First-principles data

Compound	Case	Functional	Remark	Result
amorphous indium-zinc oxide (1:3 In:Zn)	Zn atom (bonded to 4 O at 1.93 to 2.02 Å), defect-free, quenched sample 3	LAK on r2SCAN geometries	such values missed their lab check; a learned potential made the glass; the sign means little, as η is near 1	⁶⁷Zn quadrupole coupling C_Q (eQV_zz/h) 14.4 MHz
Si(111), with one H on each top Si atom	reaction Si-H* + AlMe2(OiPr) → Si-AlMe(OiPr)* + CH4 (ligand exchange on a hydrogen-ended surface), 1.15 nm² cell	RPBE//r2SCAN+rVV10	not checked against measurements	adsorption energy prior to reaction (negative values indicate binding) 0.39 eV; reaction energy from separated reactants to separated products -0.28 eV; ΔE (separated reactants → adsorbed products, before desorption) -0.06 eV; energy required to desorb the gaseous product -0.22 eV
Ho-substituted polar orthorhombic Hf₀.₅Zr₀.₅O₂ with Ho on 6.25% of cation sites and 1.56% of the O sites vacant to compensate it	stress-free, one quasi-random Hf15Zr15Ho2O63 cell	r2SCAN+rVV10	not checked against measurements; 4f levels left out	computed band-gap energy (counting any defect levels) 3.8 eV
Gd-substituted polar orthorhombic Hf₀.₅Zr₀.₅O₂ with Gd on 18.8% of cation sites and 4.69% of the O sites vacant to compensate it	stress-free, one quasi-random Hf13Zr13Gd6O61 cell	r2SCAN+rVV10	the polar phase is strongly distorted; a more distorted form of the stress-free polar phase is lower	mean Born effective charge on Gd atoms 4.01 e; mean Born effective charge on Hf atoms 5.15 e; mean Born effective charge on Zr atoms 5.24 e; mean Born effective charge on O atoms -2.61 e
bare Ru(0001) surface	reaction HfCpCl3 → Hf(C5H5)Cl2* + Cl* (HfCpCl3 = trichloro(cyclopentadienyl)hafnium) at a full inhibitor layer of (dimethylamino)trimethylsilane (bound by SiMe3(NMe2) → SiC5H14N* + ½ H2; 1.9 per nm²), less one molecule per cell,, 1.57 nm² cell	r2SCAN+rVV10	not checked against measurements	ΔE, separated reactants → adsorbed products -2.87 eV
Ga dangling bond (backed by three As) with added H near the interface of HfO2 on GaAs(110)	0.9 Å into the GaAs from interface 1, the upper (110) face of GaAs against HfO2	HISS	one site in one model; a lower structure may be missing; the same calculation in HSE06 missed its lab check	(0/-2) charge transition level above the VBM of GaAs 1.57 eV
amorphous indium-zinc oxide (1:1 In:Zn)	In atom (neighbours O at 2.14, 2.15, 2.21, 2.24, 2.28 and 2.31 Å; nearest metal Zn at 3.14 Å; 2.59 Å from the defect) at interstitial H (charge +1; as a hydroxyl; nearest metals Zn at 2.5 Å, In at 2.6 Å, In at 2.6 Å, Zn at 2.6 Å and Zn at 2.9 Å)	r2SCAN ΔSCF	not checked against measurements; a learned potential made the glass; includes a lasting rearrangement of the glass; without the cell's charged background, about 0.2 eV higher per unit of positive charge	In 3d core-level binding energy shift relative to the In average in the defect-free film 0.40 eV
W_4 on O-terminated TiN(111), O filling every site of the next N layer	unreacted with the surface	r2SCAN+rVV10	this method missed its lab check; an idealized termination	energy of the heaped or upright form less the flat-lying form 0.54 eV